Computed values

Crystal & Symmetry & Functional & Remark & Mixing enthalpy with respect to Fdd2 Nb$_{3}$AsP$_{2}$ and Fdd2 Ta$_{3}$AsP$_{2}$ [meV/atom] \\
\hline
monoclinic Ta$_{2}$NbAsP$_{2}$ & #9 & HSE06 & doubtful: it includes the strain energy of another functional's geometry & -1.753 \\